Simulation summary

Cs2NaInF6 (Fm-3m)
functional: HSE06
calculated smallest direct gap: 7.848 eV

6H-carborundum (P6_3mc), +3% uniaxial strain parallel to [0001]
functional: PBE0@PBE
calculated smallest direct gap: 4.742 eV
experiment: unstrained SiC (cubic, F-43m): smallest direct gap 6.0 eV (300 K)

trigonal MgBe2N2 (P-3m1)
functional: GW (G₀W₀@PBEsol)
calculated smallest direct gap: 6.824 eV

trigonal GeSSe (P3m1)
functional: r2SCAN+D3(BJ)
calculated smallest direct gap: 1.037 eV